DFT results

We ran PBE+D3 on CsRb3Ga4S8 (C2) and found that its volume is 30.1 Å³/atom.
We ran GGA-PBE on the (100) surface of Na3VO4 (I-42m) (12.5 Å film) and found that its ionization potential is 5.34 eV.
We ran GGA-PBEsol on Al substituting for Pd in Pd (Fm-3m) (1 in 27) (remark: doubtful) and found that its density of states within about 0.4 eV of the Fermi level is 1.347 states/eV per atom.
We ran DFT-LDA on a neutral sodium-site vacancy (VNa) in K2NaCl3 (P-3m1, trigonal) (under -1.2% of biaxial strain in the (0001) plane ({111} on the underlying cubic axes), 24-atom cell) and found that its net spin moment of the cell is 0.994 μB and its largest spin moment on one atom is 0.149 μB.
When B substituting for Si in SiS2 (P21/c) (1 in 12) is calculated with PBE+D3(BJ), the calculated widest gap near the Fermi level is 2.662 eV and the calculated gap between filled and empty levels is 0.000 eV.
When the (100) surface of ZnCl2 (Pna21) (12.8 Å film) is calculated with TPSS, the electron affinity is 3.60 eV.
We ran r2SCAN+rVV10 on Li3AgMg2C4O12 (P1, triclinic) and found that its electron effective mass is 1.32 m_e.
We ran HSE06@PBE on the (110) facet of zinc-blende CdSe (10.8 Å film) and found that its calculated band gap is 2.01 eV. In experiments on bulk CdSe (sphalerite, F-43m), the band gap is 1.7 eV (300 K, direct).
We ran MEAM (force field) on the (100) facet of VCo3 (I4/mmm, tetragonal) (5.2 Å film) and found that its surface energy is 2.44 J/m2.
We ran r²SCAN on a neutral indium-site vacancy (VIn) (site 1 of 4) in In3P2As (Pmm2, orthorhombic) (24-atom cell) (remark: doubtful: the moment doesn't fit the electron count, so bands are partly filled on this k-mesh) and found that its net spin moment of the cell is 0.889 μB and its largest spin moment on one atom is 0.151 μB.
When a silicon-for-gallium substitution (SiGa) in ordered In0.75Ga0.25As (R3m, rhombohedral) (1 in 4) is calculated with GGA-PBEsol (remark: doubtful), the substitution energy is 1.05 eV.
When the (101) surface of Zr2Fe (I4/mcm) (8.3 Å film) is calculated with DFT-LDA (remark: doubtful: it includes the strain energy of another functional's geometry), the surface energy is 2.13 J/m2.
We ran SevenNet-0 (machine-learned potential) on Cu3ZrZn2 (P-3m1, trigonal) and found that its bulk modulus is 122 GPa.
When the (11-20) facet of ordered PbS0.75Se0.25 (R-3m, rhombohedral) (10.7 Å film) is calculated with HSE, the electron affinity is 4.08 eV.
We ran GGA-PBE on a neutral As-on-Al antisite (next to 4 As) in Al3PAs2 (I-4m2) (54-atom cell) and found that its calculated widest gap near the Fermi level is 0.294 eV and its calculated gap between filled and empty levels is 0.137 eV.
We ran rSCAN on the (100) facet of HfO2 (Pca2_1, orthorhombic) (7.8 Å film) (remark: doubtful: it includes the strain energy of another functional's geometry) and found that its surface energy is 1.56 J/m2.
We ran GGA-PBEsol on a selenium-for-sulfur substitution (SeS) in vysotskite (PdS) (1 in 16) and found that its substitution energy is 0.29 eV.
We ran PET-MAD-S 1.6 (machine-learned potential) on the (111) facet of Cu (Fm-3m, cubic) (12.4 Å film) and found that its surface energy is 1.59 J/m2. Experiment gives Cu (Fm-3m) a mean surface energy of 1.67 J/m².
When La3YN4 (Pm-3m, cubic) is calculated with MACE-MPA-0 (machine-learned potential), the formation energy is -1.42 eV/atom.
When neutral antisite nickel on the silicon sublattice (NiSi) (6-fold site) in PdNiSi2 (P2_1/m, monoclinic) (32-atom cell, from the pure elements) is calculated with GGA-PBE, the formation energy is 1.43 eV.
When an isolated sheet of AuH4CoO4 (P-1, triclinic) (1 layer) is calculated with rVV10, the electron affinity is 3.13 eV.
We ran GGA-PBEsol on La5Sn3I (P63/mcm) and found that its formation energy is -0.94 eV/atom.
We ran GGA-PBEsol on the (100) facet of tapiolite FeTa2O6 (7.2 Å film) and found that its largest spin moment on one atom is 3.510 μB.
When SnTaVS6 (P312) is calculated with PBE+D3(BJ), the density of states within about 0.2 eV of the Fermi level is 0.524 states/eV per atom, the spin polarisation near the Fermi level is 59.24 % and the largest spin moment on one atom is 1.235 μB.
We ran GGA-PBEsol on a neutral cobalt-site vacancy (VCo) in Fe2Co (R32, rhombohedral) (24-atom cell) (remark: doubtful) and found that its mean outward shift of the defect site's first shell of neighbours is -0.026 Å and its largest shift of a host atom is 0.042 Å.
When neutral hydrogen in an interstitial position (H(i)) in zinc-blende BeSe (F-43m, cubic) (54-atom cell, Se-rich) is calculated with GGA-PBEsol, the formation energy is 2.51 eV.
When the (11-20) facet of L11 PtAg (6.9 Å film) is calculated with GGA-PBEsol, the mean distance to the nearest neighbour is 2.683 Å, the distance between the film's outermost nuclei is 5.662 Å and the shortest distance between two atoms is 2.575 Å.
When RhCo (P-6m2, hexagonal) is calculated with rSCAN, the magnetic moment is 1.34 μB/atom.
We ran revPBE on the (110) facet of fcc NiH (10.5 Å film) and found that its calculated band gap is 0.00 eV.
We ran GGA-PBE on a (100)-oriented film of TaMo (about 10 Å thick, with W for the outermost Ta) (remark: doubtful) and found that its spin polarisation near the Fermi level is -12.19 % and its largest spin moment on one atom is 0.473 μB.
When the (100) surface of RuIr6 (C2/m) (4.2 Å film) is calculated with GGA-PBEsol, the work function is 5.15 eV.
When InGa2AlO6 (R3, rhombohedral) is calculated with PBE+D3(BJ) (remark: doubtful), the hole mass (harmonic mean over directions) is 1.490 m_e.